{"compound": "NiBa3O4", "space_group": "R-3, rhombohedral", "method": "r²SCAN+U", "formation energy [eV per atom]": -2.40}